Calculated properties

At the N12 level, cubic Ba3AsCl3 (space group Pm-3m) shows a bulk elastic modulus of 29 GPa.
At the mBEEF level, hexagonal PbCuY3S7 (space group P63) (remark: doubtful: it includes the strain energy of another functional's geometry) shows a ΔEf of -1.49 eV atom⁻¹.
At the r2SCAN level, tetragonal AlCu2Ni2 (space group I4/mmm) ((001) plane strained biaxially by -1%) shows a strain component in the direction normal to (001) of 1.756 %.
According to PBEsol, orthorhombic AlSbO4 (space group Cmmm) (remark: without LO-TO splitting) has a highest optical phonon frequency at Γ of 791 cm⁻¹.